DFT results

monoclinic Cd2MgS2Se (Cm); r²SCAN; lattice constant a: 7.222 Å; b lattice parameter: 12.47 Å; unit-cell edge length c: 4.178 Å; crystal density: 4.244 g/cm3; nearest-neighbor distance averaged over all atoms: 2.497 Å; Se–neighbour distance averaged over the 4 closest atoms: 2.605 Å
hexagonal lithium peroxide (P6_3/mmc), Ag replacing Li (AgLi) (site 2 of 2), 1-in-16 replacement; r²SCAN; lattice constant a: 3.237 Å; unit-cell edge length c: 7.611 Å; average of the 6 shortest interatomic distances from the doping site: 2.245 Å; relative variation of the volume per atom: 8.427 %
PtZn3 (Pm-3m); r²SCAN; lattice constant a: 3.821 Å
NiAs-type titanium monoselenide, Li replacing Ti (LiTi), 1-in-18 replacement; r²SCAN; lattice constant a: 3.483 Å; unit-cell edge length c: 6.621 Å; average of the 6 shortest interatomic distances from the doping site: 2.591 Å; relative variation of the volume per atom: 1.389 %
BeLa3AlS7 (P63); HSE; lattice constant a: 10.16 Å; unit-cell edge length c: 5.991 Å
rhombohedral Zn4Mg3S2Se5 (R3m), Sb replacing S (SbS) (next to 4 Zn), 1-in-6 replacement; HSE; lattice constant a: 4.084 Å; unit-cell edge length c: 69.62 Å; average of the 4 shortest interatomic distances from the doping site: 2.643 Å; relative variation of the volume per atom: 1.945 %
tetragonal AlMn5Nb4 (P4/mmm); GGA-PBEsol; lattice constant a: 3.025 Å; unit-cell edge length c: 14.83 Å; crystal density: 8.240 g/cm3; nearest-neighbor distance averaged over all atoms: 2.588 Å; shortest interatomic distance: 2.562 Å
tetragonal Pd4Sr2P3 (I-4m2), Te replacing P (TeP) (4-fold site), 1-in-15 replacement; r²SCAN; lattice constant a: 4.246 Å; unit-cell edge length c: 19.43 Å; average of the 4 shortest interatomic distances from the doping site: 2.591 Å; relative variation of the volume per atom: 2.232 %
tetragonal ordered In0.6Ga0.4P (I-4m2), Te replacing P (TeP) (next to 2 Ga and 2 In), 20% Te doping; r²SCAN; lattice constant a: 4.181 Å; unit-cell edge length c: 29.59 Å; average of the 4 shortest interatomic distances from the doping site: 2.821 Å; relative variation of the volume per atom: 10.36 %
KRhSe2 (R3m), Mn substituting for Rh, 14.3% Mn; r²SCAN; lattice constant a: 3.839 Å; unit-cell edge length c: 21.82 Å; average of the 6 shortest interatomic distances from the doping site: 2.620 Å; relative variation of the volume per atom: 0.902 %
LaNiO3 (R-3c), Br substituting for O, 1 in 24; r²SCAN; lattice constant a: 5.545 Å; unit-cell edge length c: 13.29 Å; average of the 2 shortest interatomic distances from the doping site: 2.230 Å; relative variation of the volume per atom: 4.987 %
hexagonal MoHf2N3 (P-6m2); r²SCAN; lattice constant a: 3.045 Å; unit-cell edge length c: 16.53 Å
orthorhombic InNiZrSe3 (Cmcm); r²SCAN; lattice constant a: 3.715 Å; b lattice parameter: 14.40 Å; unit-cell edge length c: 10.00 Å
rhombohedral Nb4Ba5LiO15 (R-3m), Ta replacing Nb (TaNb) (3-fold site), 1-in-4 replacement; r²SCAN; lattice constant a: 5.803 Å; unit-cell edge length c: 35.76 Å; average of the 3 shortest interatomic distances from the doping site: 1.892 Å; relative variation of the volume per atom: -0.014 %
ordered GaSe0.5S0.5, As replacing S (AsS) in a sheet, 1-in-8 replacement; HSE; lattice constant a: 3.726 Å; b lattice parameter: 6.450 Å; thickness between the outermost atoms: 4.837 Å; average of the 3 shortest interatomic distances from the doping site: 2.412 Å; change in the in-plane area per atom: 1.622 %
orthorhombic ordered LaPd2Ga1.5Al0.5 (C222), Ni replacing Pd (NiPd) (site 1 of 3), 1-in-12 replacement; r²SCAN; lattice constant a: 6.036 Å; b lattice parameter: 6.418 Å; unit-cell edge length c: 10.04 Å; average of the 4 shortest interatomic distances from the doping site: 2.403 Å; relative variation of the volume per atom: -0.857 %
rhombohedral TiFeBiSrO6 (R3); r²SCAN (remark: not the ground state); lattice constant a: 5.585 Å; unit-cell edge length c: 13.74 Å
VCoAs (Pnma); GGA-PBEsol; lattice constant a: 5.910 Å; b lattice parameter: 3.666 Å; unit-cell edge length c: 6.837 Å; crystal density: 8.286 g/cm3; nearest-neighbor distance averaged over all atoms: 2.342 Å; shortest interatomic distance: 2.281 Å
monoclinic Hf4NO (P2_1/c); r²SCAN; lattice constant a: 6.386 Å; b lattice parameter: 5.096 Å; unit-cell edge length c: 6.472 Å; crystal density: 13.49 g/cm3; nearest-neighbor distance averaged over all atoms: 2.228 Å; lattice parameter β (conventional cell): 119.6 degrees
tetragonal Ni2YbGe2 (I4/mmm); r²SCAN; lattice constant a: 4.014 Å; unit-cell edge length c: 9.875 Å; crystal density: 9.096 g/cm3; nearest-neighbor distance averaged over all atoms: 2.490 Å; shortest interatomic distance: 2.334 Å [experiment: a = 4.001, c = 9.733 Å (CeAl2Ga2 type)]
tetragonal AgPd2Ti2 (P4/mbm); r²SCAN; lattice constant a: 7.410 Å; unit-cell edge length c: 2.973 Å; crystal density: 8.472 g/cm3; nearest-neighbor distance averaged over all atoms: 2.646 Å; shortest interatomic distance: 2.583 Å
rhombohedral IrLiNa2Cl6 (R3); r²SCAN; lattice constant a: 6.446 Å; unit-cell edge length c: 19.76 Å
tetragonal GaIrMn2 (P4/mmm), Zn replacing Ga (ZnGa), 1-in-8 replacement; GGA-PBEsol (remark: not the ground state); lattice constant a: 3.658 Å; unit-cell edge length c: 3.824 Å; average of the 12 shortest interatomic distances from the doping site: 2.623 Å; relative variation of the volume per atom: -0.235 %
cubic Zn2Mo3N (P4_132), P replacing N (PN), 1-in-4 replacement; r²SCAN; lattice constant a: 6.881 Å; average of the 6 shortest interatomic distances from the doping site: 2.330 Å; relative variation of the volume per atom: 4.971 %